Calculations on the step with initial state cyclo[CCCH(O)CHCHCH]* and final state CHCHCHCCCHO* on Rh (211) with harmonic transition-state theory on RPBE//rev-vdW-DF2 yield a 200 °C forward rate constant, log10(k/s⁻¹) of 6.2, a 300 °C forward rate constant, log10(k/s⁻¹) of 7.5, a 400 °C forward rate constant, log10(k/s⁻¹) of 8.5 and a log10(k_−1/s⁻¹), reverse step, T = 300 °C of 3.8.
With harmonic transition-state theory on optB88-vdW//rev-vdW-DF2, we obtain for the reaction dmbd* + O* → CH3C(CH)C(CH2)CH3* + OH* on Ru(0001) (dmbd: 2,3-dimethylbutadiene) (remark: the same calculation in rev-vdW-DF2 missed its lab check on barriers) a log₁₀(k1/s⁻¹), forward step, per site with θ = 1 for each adsorbed reactant, T = 200 °C of 0.0, a log₁₀(k1/s⁻¹), forward step, per site with θ = 1 for each adsorbed reactant, T = 300 °C of 2.3, a log₁₀(k1/s⁻¹), forward step, per site with θ = 1 for each adsorbed reactant, T = 400 °C of 4.0 and a log10(k_rev/s⁻¹) at 300 °C, per site at unit coverages of 4.5.
With harmonic transition-state theory on RPBE//rev-vdW-DF2, we obtain for the decomposition of surface-bound CH3NH to surface-bound CH2NH and hydrogen adatom on Ni(111) a 200 °C forward rate constant, log10(k/s⁻¹) of 4.7, a 300 °C forward rate constant, log10(k/s⁻¹) of 6.1, a 400 °C forward rate constant, log10(k/s⁻¹) of 7.1 and a log10(k_rev/s⁻¹) at 300 °C, per site at unit coverages of 8.3.
Calculations on the reaction cyclo[CH(O)CHCH2CH2CHCH]* → cyclo[CH(O)CHCH2CHCHCH]* + H* on Ir(111) with harmonic transition-state theory on r2SCAN+rVV10//rev-vdW-DF2 (remark: the same calculation in rev-vdW-DF2 missed its lab check on barriers) yield a 200 °C forward rate constant, log10(k/s⁻¹) of 11.7, a 300 °C forward rate constant, log10(k/s⁻¹) of 11.9, a 400 °C forward rate constant, log10(k/s⁻¹) of 12.1 and a log10(k_rev/s⁻¹) at 300 °C, per site at unit coverages of 4.1.
With harmonic transition-state theory on r2SCAN+rVV10//rev-vdW-DF2, we obtain for the reaction TiF2* + H* → TiF* + HF* on Al-terminated γ-TiAl(110) (remark: the same calculation in rev-vdW-DF2 missed its lab check on barriers; the energy of spin polarization is rev-vdW-DF2's; the saddle is only one stage's, and another may be higher; DFT didn't follow the whole path; the slab's lower magnetic state isn't used) a log₁₀(k1/s⁻¹), forward step, per site with θ = 1 for each adsorbed reactant, T = 200 °C of -17.2, a log₁₀(k1/s⁻¹), forward step, per site with θ = 1 for each adsorbed reactant, T = 300 °C of -11.5, a log₁₀(k1/s⁻¹), forward step, per site with θ = 1 for each adsorbed reactant, T = 400 °C of -7.5 and a log10(k_rev/s⁻¹) at 300 °C, per site at unit coverages of 11.0.
Calculations on the reaction Ni(dmap)2* + H* → Ni(dmap)* + Hdmap* on Al/Ni-terminated NiAl(110) (Hdmap: 1-dimethylamino-2-propanol, dmap: 1-dimethylamino-2-propoxide) with harmonic transition-state theory on RPBE//rev-vdW-DF2 (remark: a lower path, on which other bonds change too, may exist; only an estimate, as no saddle converged) yield a log₁₀(k1/s⁻¹), forward step, per site with θ = 1 for each adsorbed reactant, T = 200 °C of 8.9, a log₁₀(k1/s⁻¹), forward step, per site with θ = 1 for each adsorbed reactant, T = 300 °C of 9.8, a log₁₀(k1/s⁻¹), forward step, per site with θ = 1 for each adsorbed reactant, T = 400 °C of 10.4 and a log10(k_rev/s⁻¹) at 300 °C, per site at unit coverages of 1.5.
With harmonic transition-state theory on rev-vdW-DF2, we obtain for the reaction CH3NCH* → CH3N* + CH* on Si-terminated hexagonal MoSi2(10-11) (remark: this method missed its lab check on barriers; the barrier may be too low, as DFT didn't follow the whole path) a 200 °C forward rate constant, log10(k/s⁻¹) of 1.9, a 300 °C forward rate constant, log10(k/s⁻¹) of 3.9, a 400 °C forward rate constant, log10(k/s⁻¹) of 5.3 and a log10(k_rev/s⁻¹) at 300 °C, per site at unit coverages of 0.6.
Calculations on the reaction MoCp(CO)2* → Mo(CO)2* + (Cp)* on Mo(111) with harmonic transition-state theory on RPBE//rev-vdW-DF2 (remark: DFT didn't follow the whole path) yield a 200 °C forward rate constant, log10(k/s⁻¹) of 2.4, a 300 °C forward rate constant, log10(k/s⁻¹) of 4.4, a 400 °C forward rate constant, log10(k/s⁻¹) of 5.8 and a log10(k_rev/s⁻¹) at 300 °C, per site at unit coverages of 1.0.